Computed values

We ran r²SCAN+rVV10 on monoclinic PrMnO4 (space group P21/c, #14) (remark: 4f levels left out) and found that its theoretical band gap is 1.35 eV. We ran r2SCAN meta-GGA on hexagonal Y2Ni12Sb7 (space group P-6, #174) and found that its theoretical band gap is 0.00 eV. When Ta3Cd2N (space group P4132) is calculated with r2SCAN meta-GGA, the theoretical band gap is 0.00 eV. We ran HSE06 hybrid DFT on trigonal Ge2Te3 (space group P-31m, #162) and found that its theoretical band gap is 0.90 eV.